Relaxed structures from a DFT study of Mg at the Σ11 (113)[1-10] symmetric tilt grain boundary in bcc Mo

They can include metastable forms and reference structures, such as a clean host or a free molecule. Learned potentials proposed many of the starting structures, and made any amorphous part.

A periodic cell (MgMo167), relaxed in r2SCAN with the first 24 atoms held:
168
Lattice="6.6838 7.3892 0 -6.6838 7.3892 0 0 0 27.1508" pbc="T T T"
Mo -1.114 4.393 0.204
Mo 3.342 4.393 0.204
Mo -5.57 7.175 0.159
Mo -1.114 7.175 0.159
Mo 3.342 7.175 0.159
Mo 1.114 11.782 0.204
Mo -1.114 1.754 0.411
Mo -3.342 9.143 0.411
Mo 1.114 9.143 0.411
Mo -3.342 6.43 1.465
Mo 1.114 6.43 1.465
Mo 5.57 6.43 1.465
Mo -3.342 3.718 1.669
Mo 1.114 3.717 1.669
Mo -1.114 11.107 1.669
Mo -5.57 8.432 25.178
Mo -1.114 8.432 25.178
Mo 3.342 8.432 25.178
Mo 1.114 3.627 25.896
Mo -1.114 11.016 25.896
Mo 3.342 11.016 25.896
Mo -3.342 6.364 26.037
Mo 1.114 6.364 26.037
Mo 5.57 6.364 26.037
Mo -5.57 8.519 2.286
Mo -1.114 8.52 2.286
Mo 3.341 8.52 2.286
Mo -1.115 5.721 2.752
Mo 3.341 5.722 2.753
Mo 1.113 13.11 2.755
Mo -1.116 3.079 3.088
Mo -3.343 10.468 3.088
Mo 1.112 10.468 3.088
Mo -3.342 7.798 3.659
Mo 1.113 7.797 3.659
Mo 5.569 7.798 3.659
Mo -3.343 5.052 4.149
Mo 1.112 5.051 4.149
Mo -1.116 12.442 4.149
Mo 1.114 2.412 4.575
Mo -1.113 9.803 4.574
Mo 3.342 9.803 4.574
Mo -5.571 7.098 5.075
Mo -1.114 7.097 5.077
Mo 3.341 7.097 5.077
Mo -1.114 4.411 5.552
Mo 3.34 4.411 5.552
Mo 1.113 11.803 5.554
Mo -1.114 1.744 6
Mo -3.344 9.133 6
Mo 1.114 9.135 6
Mo -3.342 6.438 6.486
Mo 1.114 6.439 6.487
Mo 5.57 6.438 6.487
Mo -3.341 3.746 6.971
Mo 1.114 3.747 6.971
Mo -1.115 11.135 6.971
Mo -1.115 8.453 7.448
Mo 3.342 8.453 7.448
Mo -5.57 8.45 7.452
Mo -1.112 5.751 7.935
Mo 3.34 5.751 7.935
Mo 1.114 13.139 7.931
Mo -1.112 3.085 8.392
Mo -3.342 10.474 8.393
Mo 1.115 10.475 8.391
Mo 1.114 7.802 8.849
Mo -3.342 7.796 8.85
Mo 5.57 7.795 8.85
Mo -3.343 5.08 9.361
Mo 1.114 5.08 9.366
Mo -1.114 12.469 9.361
Mo 1.114 2.451 9.804
Mo -1.117 9.841 9.806
Mo 3.347 9.842 9.806
Mo -5.57 7.085 10.268
Mo -1.109 7.089 10.253
Mo 3.338 7.089 10.253
Mo -1.106 4.417 10.891
Mo 3.336 4.416 10.891
Mo 1.115 11.811 10.884
Mo -1.105 1.771 11.189
Mo -3.349 9.16 11.19
Mo 1.115 9.164 11.189
Mo -3.328 6.349 11.607
Mo 5.556 6.349 11.607
Mo 1.115 6.355 11.609
Mo -3.339 3.774 12.312
Mo 1.114 3.765 12.319
Mo -1.116 11.162 12.311
Mo -5.57 8.415 12.453
Mo -1.126 8.424 12.457
Mo 3.355 8.425 12.458
Mo -3.332 7.595 13.729
Mo 1.116 7.639 13.733
Mo 5.562 7.596 13.73
Mo -1.114 3.013 13.784
Mo -3.343 10.4 13.784
Mo 1.114 10.422 13.762
Mo -1.132 5.664 13.921
Mo 3.358 5.662 13.914
Mo 1.113 13.063 13.879
Mo -1.092 8.391 15.041
Mo 3.323 8.391 15.042
Mg -5.569 8.42 15.068
Mo -3.349 3.718 15.232
Mo -1.106 11.108 15.231
Mo 1.116 3.779 15.251
Mo -3.351 6.303 15.883
Mo 1.114 6.284 15.854
Mo 5.579 6.304 15.883
Mo -1.17 1.701 16.338
Mo -3.285 9.09 16.337
Mo 1.114 9.1 16.338
Mo -1.12 4.347 16.66
Mo 3.349 4.348 16.66
Mo 1.114 11.725 16.658
Mo -1.103 7.001 17.234
Mo 3.331 7.002 17.234
Mo -5.569 6.986 17.303
Mo 1.115 2.34 17.667
Mo -1.117 9.754 17.725
Mo 3.346 9.754 17.725
Mo -3.326 4.998 18.152
Mo 1.114 5.006 18.16
Mo -1.131 12.387 18.151
Mo 1.114 7.704 18.649
Mo -3.34 7.71 18.663
Mo 5.568 7.71 18.662
Mo -1.11 3.002 19.135
Mo -3.346 10.392 19.134
Mo 1.115 10.398 19.139
Mo -1.113 5.663 19.576
Mo 3.34 5.664 19.576
Mo 1.114 13.061 19.566
Mo -5.57 8.372 20.08
Mo -1.116 8.36 20.06
Mo 3.344 8.36 20.061
Mo 1.114 3.654 20.532
Mo -1.11 11.052 20.546
Mo 3.338 11.053 20.546
Mo -3.344 6.345 21.023
Mo 1.114 6.349 21.031
Mo 5.572 6.345 21.023
Mo -1.114 1.658 21.514
Mo -3.341 9.047 21.514
Mo 1.114 9.042 21.512
Mo -1.114 4.321 21.97
Mo 3.341 4.321 21.969
Mo 1.113 11.71 21.982
Mo -5.57 6.993 22.419
Mo -1.113 6.994 22.426
Mo 3.341 6.994 22.426
Mo 1.114 2.325 22.944
Mo -1.115 9.71 22.939
Mo 3.344 9.709 22.94
Mo -3.342 4.946 23.384
Mo 1.113 4.945 23.38
Mo -1.116 12.335 23.384
Mo -3.343 7.701 23.832
Mo 1.114 7.705 23.835
Mo 5.57 7.701 23.832
Mo -1.115 2.981 24.473
Mo -3.343 10.37 24.473
Mo 1.113 10.371 24.466
Mo -1.112 5.627 24.767
Mo 3.341 5.627 24.767
Mo 1.114 13.017 24.775

A periodic cell (MgMo167), relaxed in r2SCAN with the first 24 atoms held:
168
Lattice="6.6838 7.3892 0 -6.6838 7.3892 0 0 0 27.1508" pbc="T T T"
Mo -1.114 4.393 0.204
Mo 3.342 4.393 0.204
Mo -5.57 7.175 0.159
Mo -1.114 7.175 0.159
Mo 3.342 7.175 0.159
Mo 1.114 11.782 0.204
Mo -1.114 1.754 0.411
Mo -3.342 9.143 0.411
Mo 1.114 9.143 0.411
Mo -3.342 6.43 1.465
Mo 1.114 6.43 1.465
Mo 5.57 6.43 1.465
Mo -3.342 3.718 1.669
Mo 1.114 3.717 1.669
Mo -1.114 11.107 1.669
Mo -5.57 8.432 25.178
Mo -1.114 8.432 25.178
Mo 3.342 8.432 25.178
Mo 1.114 3.627 25.896
Mo -1.114 11.016 25.896
Mo 3.342 11.016 25.896
Mo -3.342 6.364 26.037
Mo 1.114 6.364 26.037
Mo 5.57 6.364 26.037
Mo -5.57 8.525 2.286
Mo -1.114 8.525 2.286
Mo 3.342 8.527 2.283
Mo -1.115 5.728 2.754
Mo 3.341 5.728 2.755
Mo 1.113 13.117 2.754
Mo -1.115 3.088 3.09
Mo -3.342 10.477 3.089
Mo 1.112 10.478 3.09
Mo -3.342 7.807 3.66
Mo 1.114 7.81 3.656
Mo 5.57 7.809 3.656
Mo -3.343 5.065 4.145
Mo 1.113 5.065 4.149
Mo -1.116 12.454 4.15
Mo 1.115 2.427 4.575
Mo -1.115 9.817 4.575
Mo 3.343 9.817 4.577
Mo -5.57 7.111 5.078
Mo -1.113 7.111 5.078
Mo 3.342 7.114 5.075
Mo -1.112 4.429 5.553
Mo 3.341 4.428 5.555
Mo 1.111 11.818 5.553
Mo -1.113 1.763 5.999
Mo -3.342 9.154 5.995
Mo 1.114 9.152 5.999
Mo -3.341 6.457 6.492
Mo 1.117 6.46 6.485
Mo 5.569 6.46 6.485
Mo -3.341 3.768 6.965
Mo 1.116 3.769 6.974
Mo -1.115 11.158 6.974
Mo -5.569 8.477 7.449
Mo -1.114 8.478 7.448
Mo 3.342 8.473 7.448
Mo -1.114 5.779 7.941
Mo 3.343 5.779 7.934
Mo 1.114 13.169 7.941
Mo -1.116 3.111 8.392
Mo -3.341 10.498 8.403
Mo 1.118 10.501 8.393
Mo -3.341 7.836 8.837
Mo 1.111 7.827 8.851
Mo 5.575 7.826 8.851
Mo -3.342 5.114 9.358
Mo 1.115 5.109 9.361
Mo -1.115 12.498 9.361
Mo 1.119 2.485 9.81
Mo -1.116 9.873 9.811
Mo 3.343 9.882 9.803
Mo -5.566 7.117 10.258
Mo -1.116 7.117 10.257
Mo 3.343 7.121 10.253
Mo 3.344 4.443 10.89
Mo -1.1 4.452 10.905
Mo 1.103 11.841 10.904
Mo -1.113 1.816 11.185
Mo -3.341 9.179 11.22
Mo 1.116 9.204 11.185
Mo -3.341 6.372 11.531
Mo 1.133 6.387 11.598
Mo 5.554 6.386 11.597
Mo -3.341 3.821 12.318
Mo 1.113 3.814 12.331
Mo -1.11 11.202 12.33
Mo -5.614 8.471 12.461
Mo -1.068 8.467 12.461
Mo 3.343 8.471 12.457
Mg -3.341 7.697 13.725
Mo 1.141 7.652 13.722
Mo 5.546 7.651 13.722
Mo -1.123 3.044 13.789
Mo 1.125 10.433 13.789
Mo -3.34 10.469 13.782
Mo 3.342 5.653 14.009
Mo -1.146 5.696 14.128
Mo 1.147 13.085 14.123
Mo -5.597 8.344 15.037
Mo -1.083 8.344 15.037
Mo 3.344 8.373 15.05
Mo 1.12 3.677 15.249
Mo -1.117 11.067 15.249
Mo 3.343 11.055 15.26
Mo 1.123 6.255 15.846
Mo 5.564 6.256 15.846
Mo -3.34 6.248 15.86
Mo -1.109 1.668 16.338
Mo -3.34 9.031 16.304
Mo 1.113 9.057 16.338
Mo -1.101 4.305 16.673
Mo 3.344 4.306 16.685
Mo 1.104 11.695 16.674
Mo -5.571 6.984 17.238
Mo -1.111 6.983 17.238
Mo 3.343 6.984 17.232
Mo 1.118 2.334 17.728
Mo -1.114 9.723 17.728
Mo 3.344 9.733 17.74
Mo -3.342 4.978 18.154
Mo 1.117 4.976 18.154
Mo -1.116 12.365 18.154
Mo 1.111 7.678 18.65
Mo 5.574 7.679 18.649
Mo -3.341 7.688 18.657
Mo -1.116 2.98 19.13
Mo -3.34 10.365 19.119
Mo 1.118 10.369 19.129
Mo -1.115 5.65 19.574
Mo 3.343 5.65 19.58
Mo 1.116 13.039 19.575
Mo -5.57 8.344 20.067
Mo -1.114 8.344 20.068
Mo 3.342 8.339 20.067
Mo 1.116 3.645 20.549
Mo -1.115 11.034 20.549
Mo 3.343 11.036 20.56
Mo -3.342 6.325 21.019
Mo 1.114 6.328 21.026
Mo 5.57 6.328 21.025
Mo -1.112 1.639 21.512
Mo -3.341 9.03 21.516
Mo 1.114 9.028 21.511
Mo -1.113 4.308 21.971
Mo 3.342 4.306 21.968
Mo 1.112 11.697 21.969
Mo -5.57 6.982 22.426
Mo -1.113 6.982 22.426
Mo 3.343 6.984 22.429
Mo 1.116 2.314 22.94
Mo -1.115 9.703 22.939
Mo 3.342 9.703 22.938
Mo -3.343 4.941 23.389
Mo 1.115 4.939 23.385
Mo -1.116 12.328 23.385
Mo -3.342 7.694 23.827
Mo 1.114 7.696 23.831
Mo 5.57 7.696 23.831
Mo -1.114 2.976 24.469
Mo -3.342 10.364 24.472
Mo 1.113 10.365 24.47
Mo -1.112 5.622 24.767
Mo 3.343 5.621 24.766
Mo 1.114 13.011 24.766

A slab (MgMo167), relaxed in r2SCAN with the first 24 atoms held:
168
Lattice="6.6838 7.3892 0 -6.6838 7.3892 0 0 0 38.97" pbc="T T F"
Mo -5.569 8.437 18.043
Mo -1.113 8.437 18.043
Mo 3.343 8.437 18.043
Mo 1.115 3.625 18.766
Mo -1.113 11.015 18.766
Mo 3.343 11.015 18.766
Mo -3.341 6.361 18.899
Mo 1.115 6.361 18.899
Mo 5.571 6.361 18.899
Mo -1.113 4.411 20.211
Mo 3.343 4.411 20.211
Mo -5.569 7.198 20.186
Mo -1.113 7.197 20.186
Mo 3.343 7.198 20.186
Mo 1.115 11.8 20.211
Mo -1.113 1.77 20.384
Mo -3.341 9.159 20.384
Mo 1.115 9.159 20.384
Mo -3.341 6.44 21.475
Mo 1.115 6.44 21.475
Mo 5.571 6.44 21.475
Mo -3.341 3.725 21.682
Mo 1.115 3.724 21.682
Mo -1.113 11.114 21.682
Mo -3.344 7.727 6.513
Mo 1.112 7.727 6.513
Mo 5.568 7.727 6.513
Mo -1.116 2.9 6.933
Mo -3.344 10.29 6.933
Mo 1.112 10.29 6.933
Mo -1.115 5.6 7.366
Mo 3.341 5.599 7.366
Mo 1.113 12.989 7.366
Mo -5.571 8.326 7.699
Mo -1.115 8.326 7.699
Mo 3.341 8.326 7.699
Mo 1.114 3.62 8.157
Mo -1.114 11.009 8.157
Mo 3.342 11.009 8.157
Mo -3.342 6.349 8.604
Mo 1.113 6.349 8.604
Mo 5.569 6.349 8.604
Mo -1.113 1.691 9.157
Mo -3.341 9.08 9.157
Mo 1.115 9.08 9.157
Mo -1.113 4.371 9.605
Mo 3.343 4.371 9.605
Mo 1.115 11.761 9.605
Mo -5.569 7.043 10.102
Mo -1.113 7.043 10.102
Mo 3.342 7.043 10.102
Mo 1.115 2.324 10.552
Mo -1.113 9.713 10.552
Mo 3.342 9.713 10.552
Mo -3.342 4.998 11.035
Mo 1.114 4.998 11.035
Mo -1.114 12.388 11.035
Mo -3.342 7.679 11.515
Mo 1.114 7.679 11.515
Mo 5.569 7.679 11.515
Mo -1.114 2.984 12.008
Mo -3.342 10.373 12.008
Mo 1.114 10.373 12.008
Mo -1.114 5.663 12.465
Mo 3.342 5.663 12.465
Mo 1.114 13.052 12.465
Mo -5.569 8.359 12.944
Mo -1.113 8.359 12.944
Mo 3.342 8.359 12.944
Mo 1.114 3.649 13.4
Mo -1.114 11.038 13.4
Mo 3.342 11.038 13.4
Mo -3.341 6.343 13.88
Mo 1.115 6.343 13.88
Mo 5.571 6.343 13.88
Mo -1.113 1.651 14.368
Mo -3.341 9.04 14.368
Mo 1.115 9.04 14.368
Mo -1.114 4.321 14.841
Mo 3.342 4.321 14.841
Mo 1.114 11.71 14.841
Mo -5.569 6.999 15.293
Mo -1.114 6.999 15.293
Mo 3.342 6.999 15.293
Mo 1.115 2.323 15.811
Mo -1.113 9.712 15.811
Mo 3.343 9.712 15.811
Mo -3.342 4.942 16.244
Mo 1.114 4.942 16.243
Mo -1.114 12.331 16.244
Mo -3.342 7.696 16.695
Mo 1.114 7.696 16.694
Mo 5.57 7.696 16.695
Mo -1.114 2.978 17.334
Mo -3.342 10.367 17.334
Mo 1.114 10.367 17.334
Mo -1.113 5.626 17.642
Mo 3.343 5.626 17.642
Mo 1.115 13.016 17.642
Mo -5.568 8.525 22.317
Mo -1.113 8.529 22.311
Mo 3.345 8.529 22.311
Mo -1.113 5.726 22.771
Mo 3.342 5.726 22.771
Mo 1.115 13.119 22.766
Mo -1.111 3.086 23.093
Mo -3.342 10.476 23.093
Mo 1.116 10.477 23.097
Mo -3.341 7.809 23.675
Mo 1.115 7.813 23.672
Mo 5.572 7.809 23.675
Mo -3.339 5.067 24.161
Mo 1.115 5.065 24.163
Mo -1.113 12.456 24.161
Mo 1.116 2.424 24.596
Mo -1.114 9.813 24.59
Mo 3.347 9.813 24.59
Mo -5.568 7.106 25.107
Mo -1.112 7.112 25.096
Mo 3.344 7.111 25.096
Mo -1.112 4.421 25.571
Mo 3.342 4.421 25.572
Mo 1.115 11.807 25.556
Mo -1.115 1.758 26.014
Mo -3.337 9.147 26.015
Mo 1.116 9.141 26.01
Mo -3.345 6.451 26.496
Mo 1.116 6.454 26.483
Mo 5.577 6.451 26.497
Mo -3.345 3.763 26.976
Mo 1.116 3.755 26.99
Mo -1.106 11.152 26.976
Mo -5.569 8.464 27.468
Mo -1.118 8.459 27.457
Mo 3.35 8.458 27.457
Mo -1.112 5.779 27.937
Mo 3.343 5.778 27.937
Mo 1.117 13.171 27.963
Mo -1.103 3.101 28.41
Mo -3.349 10.491 28.41
Mo 1.116 10.497 28.404
Mo -3.339 7.826 28.866
Mo 1.116 7.823 28.865
Mo 5.573 7.826 28.866
Mo 1.115 5.158 29.337
Mo -3.325 5.14 29.363
Mo -1.127 12.529 29.362
Mo -1.121 9.854 29.813
Mo 3.353 9.854 29.812
Mo 1.116 2.443 29.905
Mo -5.568 7.092 30.321
Mo -1.106 7.12 30.358
Mo 3.335 7.119 30.359
Mo -1.104 4.418 30.801
Mo 3.335 4.417 30.802
Mo 1.115 11.763 30.816
Mo -1.17 1.704 31.229
Mo -3.285 9.094 31.229
Mo 1.116 9.124 31.261
Mo -3.362 6.413 31.589
Mo 1.115 6.392 31.611
Mo 5.596 6.411 31.588
Mo 1.114 3.817 32.008
Mo -1.112 11.075 32.038
Mo 3.34 11.075 32.037
Mo -1.108 8.523 32.459
Mo 3.339 8.523 32.46
Mg -5.57 8.321 32.854

A slab (MgMo167), relaxed in r2SCAN with the first 24 atoms held:
168
Lattice="6.6838 7.3892 0 -6.6838 7.3892 0 0 0 38.97" pbc="T T F"
Mo -5.569 8.437 18.043
Mo -1.113 8.437 18.043
Mo 3.343 8.437 18.043
Mo 1.115 3.625 18.766
Mo -1.113 11.015 18.766
Mo 3.343 11.015 18.766
Mo -3.341 6.361 18.899
Mo 1.115 6.361 18.899
Mo 5.571 6.361 18.899
Mo -1.113 4.411 20.211
Mo 3.343 4.411 20.211
Mo -5.569 7.198 20.186
Mo -1.113 7.197 20.186
Mo 3.343 7.198 20.186
Mo 1.115 11.8 20.211
Mo -1.113 1.77 20.384
Mo -3.341 9.159 20.384
Mo 1.115 9.159 20.384
Mo -3.341 6.44 21.475
Mo 1.115 6.44 21.475
Mo 5.571 6.44 21.475
Mo -3.341 3.725 21.682
Mo 1.115 3.724 21.682
Mo -1.113 11.114 21.682
Mo -3.333 7.735 6.534
Mo 1.11 7.735 6.534
Mo 5.572 7.653 6.52
Mo -1.11 2.72 6.927
Mg -1.112 5.604 6.911
Mo -3.356 10.327 6.944
Mo 1.131 10.328 6.946
Mo 3.33 5.593 7.379
Mo 1.133 12.983 7.378
Mo -5.548 8.311 7.708
Mo 3.326 8.31 7.709
Mo -1.112 8.384 7.718
Mo 1.077 3.619 8.16
Mo -1.111 11.022 8.155
Mo 3.385 11.009 8.158
Mo 5.573 6.347 8.642
Mo -3.349 6.371 8.627
Mo 1.127 6.373 8.625
Mo -1.11 1.647 9.166
Mo -3.338 9.093 9.158
Mo 1.119 9.093 9.158
Mo -1.11 4.372 9.598
Mo 3.34 4.364 9.613
Mo 1.124 11.754 9.614
Mo -5.549 7.036 10.104
Mo -1.111 7.014 10.057
Mo 3.327 7.037 10.104
Mo 1.121 2.323 10.55
Mo 3.342 9.713 10.549
Mo -1.111 9.719 10.562
Mo -3.331 5 11.035
Mo 1.109 5.001 11.036
Mo -1.112 12.388 11.038
Mo -3.334 7.681 11.519
Mo 1.111 7.682 11.519
Mo 5.573 7.686 11.535
Mo -1.111 2.988 11.987
Mo -3.341 10.373 12.013
Mo 1.119 10.373 12.013
Mo -1.111 5.67 12.466
Mo 3.337 5.661 12.465
Mo 1.124 13.051 12.464
Mo -5.572 8.361 12.941
Mo -1.111 8.352 12.931
Mo 3.351 8.361 12.94
Mo 1.113 3.651 13.396
Mo -1.111 11.044 13.406
Mo 3.348 11.04 13.395
Mo -3.339 6.345 13.881
Mo 1.116 6.345 13.882
Mo 5.573 6.34 13.879
Mo -1.112 1.656 14.384
Mo -3.339 9.044 14.372
Mo 1.116 9.044 14.371
Mo -1.112 4.318 14.832
Mo 3.343 4.322 14.843
Mo 1.117 11.712 14.843
Mo -5.567 6.998 15.294
Mo -1.112 7.002 15.295
Mo 3.343 6.998 15.293
Mo 1.115 2.324 15.808
Mo -1.112 9.711 15.807
Mo 3.344 9.712 15.808
Mo -3.34 4.942 16.244
Mo 1.115 4.942 16.244
Mo -1.113 12.333 16.248
Mo -3.34 7.699 16.696
Mo 1.115 7.699 16.695
Mo 5.571 7.696 16.69
Mo -1.114 2.981 17.342
Mo -3.341 10.369 17.335
Mo 1.114 10.369 17.335
Mo -1.113 5.626 17.638
Mo 3.342 5.628 17.643
Mo 1.116 13.017 17.643
Mo -5.568 8.526 22.313
Mo -1.112 8.527 22.312
Mo 3.344 8.526 22.313
Mo -1.113 5.726 22.773
Mo 3.342 5.726 22.773
Mo 1.114 13.116 22.773
Mo -1.113 3.087 23.093
Mo -3.341 10.476 23.094
Mo 1.115 10.476 23.094
Mo -3.341 7.811 23.676
Mo 1.115 7.811 23.676
Mo 5.571 7.811 23.677
Mo -3.341 5.068 24.159
Mo 1.115 5.068 24.159
Mo -1.113 12.458 24.159
Mo 1.116 2.426 24.593
Mo -1.112 9.816 24.593
Mo 3.344 9.816 24.593
Mo -5.568 7.112 25.101
Mo -1.112 7.112 25.1
Mo 3.344 7.112 25.1
Mo -1.113 4.419 25.574
Mo 3.342 4.419 25.574
Mo 1.114 11.809 25.574
Mo -1.112 1.757 26.015
Mo -3.34 9.146 26.015
Mo 1.116 9.146 26.015
Mo -3.34 6.449 26.492
Mo 1.115 6.449 26.492
Mo 5.571 6.449 26.493
Mo -3.34 3.765 26.972
Mo 1.116 3.765 26.972
Mo -1.112 11.154 26.972
Mo -5.568 8.458 27.46
Mo -1.112 8.458 27.459
Mo 3.344 8.458 27.46
Mo -1.112 5.779 27.945
Mo 3.344 5.779 27.945
Mo 1.116 13.168 27.945
Mo -1.112 3.104 28.415
Mo -3.34 10.493 28.415
Mo 1.116 10.493 28.415
Mo -3.339 7.827 28.869
Mo 1.117 7.827 28.869
Mo 5.572 7.827 28.868
Mo -3.34 5.155 29.365
Mo 1.116 5.155 29.365
Mo -1.112 12.544 29.365
Mo 1.116 2.472 29.816
Mo -1.112 9.862 29.816
Mo 3.344 9.862 29.816
Mo -5.569 7.131 30.364
Mo -1.113 7.131 30.364
Mo 3.343 7.131 30.364
Mo -1.113 4.403 30.817
Mo 3.343 4.403 30.817
Mo 1.114 11.792 30.817
Mo -1.113 1.718 31.27
Mo -3.341 9.107 31.27
Mo 1.115 9.107 31.27
Mo -3.341 6.387 31.605
Mo 1.115 6.387 31.605
Mo 5.571 6.387 31.605
Mo 1.114 3.685 32.036
Mo -1.114 11.074 32.036
Mo 3.342 11.074 32.036
Mo -5.57 8.511 32.46
Mo -1.114 8.511 32.46
Mo 3.342 8.511 32.46

A slab (MgMo168), relaxed in r2SCAN with the first 24 atoms held:
169
Lattice="6.6838 7.3892 0 -6.6838 7.3892 0 0 0 38.97" pbc="T T F"
Mo -5.569 8.437 18.043
Mo -1.113 8.437 18.043
Mo 3.343 8.437 18.043
Mo 1.115 3.625 18.766
Mo -1.113 11.015 18.766
Mo 3.343 11.015 18.766
Mo -3.341 6.361 18.899
Mo 1.115 6.361 18.899
Mo 5.571 6.361 18.899
Mo -1.113 4.411 20.211
Mo 3.343 4.411 20.211
Mo -5.569 7.198 20.186
Mo -1.113 7.197 20.186
Mo 3.343 7.198 20.186
Mo 1.115 11.8 20.211
Mo -1.113 1.77 20.384
Mo -3.341 9.159 20.384
Mo 1.115 9.159 20.384
Mo -3.341 6.44 21.475
Mo 1.115 6.44 21.475
Mo 5.571 6.44 21.475
Mo -3.341 3.725 21.682
Mo 1.115 3.724 21.682
Mo -1.113 11.114 21.682
Mg 1.116 2.399 5.249
Mo 1.117 7.72 6.508
Mo -3.348 7.809 6.488
Mo 5.584 7.807 6.488
Mo -1.155 2.902 6.915
Mo -3.297 10.292 6.915
Mo 1.116 10.279 6.936
Mo -1.138 5.592 7.366
Mo 3.376 5.592 7.366
Mo 1.119 12.97 7.385
Mo -5.566 8.335 7.704
Mo -1.101 8.319 7.698
Mo 3.336 8.319 7.699
Mo 1.119 3.636 8.127
Mo -1.088 11.011 8.173
Mo 3.325 11.011 8.173
Mo -3.331 6.336 8.608
Mo 1.118 6.349 8.603
Mo 5.567 6.336 8.609
Mo -1.113 1.687 9.168
Mo -3.333 9.076 9.168
Mo 1.119 9.067 9.16
Mo -1.106 4.369 9.606
Mo 3.343 4.369 9.606
Mo 1.119 11.758 9.609
Mo -5.566 7.042 10.101
Mo -1.111 7.041 10.101
Mo 3.348 7.041 10.101
Mo 1.118 2.326 10.552
Mo -1.111 9.71 10.558
Mo 3.348 9.71 10.558
Mo -3.338 5.005 11.027
Mo 1.118 4.997 11.028
Mo -1.11 12.394 11.027
Mo -3.343 7.681 11.511
Mo 1.117 7.674 11.516
Mo 5.578 7.681 11.511
Mo -1.111 2.986 12.009
Mo -3.338 10.376 12.01
Mo 1.118 10.37 12.01
Mo -1.112 5.663 12.463
Mo 3.346 5.663 12.463
Mo 1.117 13.05 12.467
Mo -5.566 8.36 12.943
Mo -1.111 8.356 12.945
Mo 3.346 8.356 12.945
Mo 1.117 3.65 13.4
Mo -1.111 11.034 13.406
Mo 3.345 11.034 13.406
Mo -3.339 6.341 13.881
Mo 1.117 6.34 13.881
Mo 5.574 6.341 13.881
Mo -1.109 1.649 14.368
Mo -3.34 9.038 14.368
Mo 1.117 9.037 14.37
Mo -1.111 4.321 14.842
Mo 3.345 4.321 14.843
Mo 1.116 11.708 14.844
Mo -5.567 6.997 15.296
Mo -1.112 6.998 15.294
Mo 3.345 6.998 15.294
Mo 1.117 2.323 15.811
Mo -1.112 9.713 15.81
Mo 3.345 9.712 15.81
Mo -3.339 4.942 16.244
Mo 1.116 4.943 16.244
Mo -1.113 12.332 16.244
Mo -3.341 7.697 16.695
Mo 1.116 7.697 16.695
Mo 5.572 7.697 16.695
Mo -1.113 2.978 17.333
Mo -3.341 10.368 17.333
Mo 1.115 10.368 17.332
Mo -1.112 5.627 17.643
Mo 3.343 5.627 17.643
Mo 1.116 13.016 17.642
Mo -5.568 8.527 22.312
Mo -1.112 8.527 22.312
Mo 3.344 8.527 22.312
Mo -1.114 5.727 22.774
Mo 3.342 5.727 22.774
Mo 1.114 13.116 22.774
Mo -1.113 3.088 23.093
Mo -3.341 10.477 23.093
Mo 1.115 10.477 23.093
Mo -3.341 7.813 23.676
Mo 1.115 7.813 23.676
Mo 5.571 7.812 23.676
Mo -3.341 5.07 24.159
Mo 1.115 5.07 24.159
Mo -1.113 12.459 24.159
Mo 1.116 2.428 24.593
Mo -1.112 9.817 24.593
Mo 3.344 9.817 24.593
Mo -5.568 7.113 25.101
Mo -1.112 7.114 25.101
Mo 3.344 7.114 25.101
Mo -1.113 4.421 25.575
Mo 3.342 4.421 25.575
Mo 1.114 11.81 25.575
Mo -1.112 1.759 26.015
Mo -3.34 9.148 26.015
Mo 1.116 9.148 26.015
Mo -3.34 6.451 26.493
Mo 1.116 6.451 26.493
Mo 5.572 6.451 26.493
Mo -3.34 3.767 26.973
Mo 1.116 3.767 26.973
Mo -1.112 11.156 26.973
Mo -5.568 8.46 27.46
Mo -1.112 8.46 27.46
Mo 3.344 8.46 27.46
Mo -1.112 5.781 27.945
Mo 3.344 5.781 27.945
Mo 1.116 13.17 27.945
Mo -1.112 3.106 28.415
Mo -3.34 10.495 28.415
Mo 1.116 10.495 28.415
Mo -3.339 7.829 28.869
Mo 1.117 7.829 28.869
Mo 5.572 7.829 28.869
Mo -3.34 5.157 29.365
Mo 1.116 5.157 29.365
Mo -1.112 12.546 29.365
Mo 1.116 2.475 29.817
Mo -1.112 9.864 29.817
Mo 3.344 9.864 29.817
Mo -5.569 7.133 30.364
Mo -1.113 7.133 30.364
Mo 3.343 7.133 30.364
Mo -1.113 4.405 30.817
Mo 3.343 4.405 30.817
Mo 1.115 11.794 30.817
Mo -1.113 1.72 31.27
Mo -3.341 9.109 31.27
Mo 1.115 9.109 31.27
Mo -3.341 6.389 31.606
Mo 1.115 6.389 31.606
Mo 5.571 6.389 31.606
Mo 1.114 3.688 32.037
Mo -1.114 11.077 32.036
Mo 3.342 11.077 32.036
Mo -5.57 8.514 32.46
Mo -1.114 8.514 32.46
Mo 3.342 8.514 32.46
